Computed values

Q: What does HISS give for N on O's site in amorphous InGaZnO4 (cooled at 3 K/ps) (at an O site originally bonded to Zn at 1.98 Å, In at 2.15 Å, In at 2.17 Å, In at 2.19 Å, Fermi level at the conduction band minimum, against ½N2 and ½O2) (remark: a learned potential made the glass; not checked against measurements, and a related check on crystals missed; a single hole may be bound too weakly; one site in one model)?
A: The E_f (q = 0) is 5.33 eV.

Q: What does RPBE//rev-vdW-DF2 give for one ruthenium atom adsorbed on the (0001) surface of ruthenium already carrying 3.9 carbon atoms per square nanometer (surface cell area 1.02 nm²) (remark: the same calculation in rev-vdW-DF2 missed its lab check on clean surfaces; the search may have missed a lower arrangement of the layer)?
A: The formation energy, Ru(s) reference is 1.30 eV and the E_ads − E_ads(clean surface), positive if weaker is 0.07 eV.

Task: estimate the optB88-vdW//rev-vdW-DF2 result for Ir(cyclo[CH2CHCHCHCHCH]) adsorbed on Ir(211) (remark: the same calculation in rev-vdW-DF2 missed its lab check).
Answer: formation energy, ΔE_form, using solid Ir, CH4 gas and H2 gas as references 4.00 eV

Q: What does optB88-vdW//rev-vdW-DF2 give for cyclo[C(CH3)CH2CH2CHCH](ads) on Rh(211) (remark: the same calculation in rev-vdW-DF2 missed its lab check)?
A: The formation energy w.r.t. CH4(g) + H2(g) is 3.51 eV.

Task: estimate the r2SCAN+rVV10//rev-vdW-DF2 result for SiSiSi/Mo(321) (remark: the same calculation in rev-vdW-DF2 missed its lab check; an adsorbate's atoms are at most weakly bonded to each other).
Answer: formation energy w.r.t. SiH4(g) + H2(g) -5.44 eV

Q: What does HISS give for fluorine incorporated in place of oxygen in an amorphous oxide of In, Ga and Zn in the atomic ratio 1:1:2 (host O site with Ga/Zn/Zn/In neighbours originally at 1.92/1.94/2.03/2.20 Å, EF at CB minimum, w.r.t. ½F2 and ½O2) (remark: a learned potential made the glass; not checked against measurements; one site in one model)?
A: The E_f (q = +1) is -0.16 eV.

Q: What does optB88-vdW//rev-vdW-DF2 give for Ir(cyclo[CCHCHCHCH]) adsorbed on Si-terminated IrSi(011) (axes b < a < c) (remark: the same calculation in rev-vdW-DF2 missed its lab check)?
A: The formation energy, ΔE_form, using solid Ir, CH4 gas and H2 gas as references is 5.67 eV.

Q: What does r2SCAN+rVV10//rev-vdW-DF2 give for CC(O)C(O)O adsorbed on Cu(111) (remark: the same calculation in rev-vdW-DF2 missed its lab check)?
A: The E_f [CH4(g)/H2O(g)/H2(g) reference] is 7.52 eV.

Task: estimate the rev-vdW-DF2 result for Al-terminated Al3Ti(110) slab carrying adsorbed Al(CH3CH(CH3)O)(CH3) (remark: this method missed its lab check).
Answer: energy of formation from Al(s), CH4(g), H2O(g) and H2(g) 0.20 eV

Q: What does optB88-vdW//rev-vdW-DF2 give for CHCHCH/CoSi2(110) with mixed Co/Si termination (remark: the same calculation in rev-vdW-DF2 missed its lab check)?
A: The formation energy w.r.t. CH4(g) + H2(g) is 2.13 eV.

Q: What does RPBE//rev-vdW-DF2 give for SiCl2CH3/NiSi(111) with mixed Ni/Si termination (remark: the same calculation in rev-vdW-DF2 missed its lab check)?
A: The E_f (vs. CH4(g), SiH4(g), HCl(g), H2(g)) is -1.61 eV.

Q: What does DD-PBE0 give for Cl interstitial in amorphous In-Zn-O (In:Zn = 1:1) (site where the -1 charge state is a chloride anion, Cl coordinated to one Zn at 2.56 Å and two In at 2.62 and 2.80 Å, EF at the conduction band edge, with respect to 1/2 Cl2) (remark: a learned potential made the glass; not checked against measurements; one site in one model; includes a lasting rearrangement of the glass)?
A: The E_f (q = -1) is -0.50 eV.

Task: estimate the optB88-vdW//rev-vdW-DF2 result for Sc(CH3NC(CH3)NCH2)(Me-amd) adsorbed on Al/Sc-terminated Al3Sc(111) (Me-amd: N,N'-dimethylacetamidinate) (remark: the same calculation in rev-vdW-DF2 missed its lab check).
Answer: energy of formation from Sc(s), CH4(g), NH3(g) and H2(g) 4.33 eV

Q: What does r2SCAN+rVV10//rev-vdW-DF2 give for the NH adsorbate on a Si/Ti-terminated (131) slab of C54-type TiSi2 (bulk axes a < b < c) (remark: the same calculation in rev-vdW-DF2 missed its lab check)?
A: The formation energy w.r.t. NH3(g) + H2(g) is -1.32 eV.

Q: What does RPBE//rev-vdW-DF2 give for AlH(CH3) on Al/Ni-terminated NiAl(110) with 7.5 preadsorbed Cl atoms/nm² (surface cell area 0.94 nm²) (remark: the same calculation in rev-vdW-DF2 missed its lab check on clean surfaces)?
A: The formation energy from bulk Al and gaseous CH4 is -0.27 eV and the E_ads − E_ads(clean surface), positive if weaker is -0.16 eV.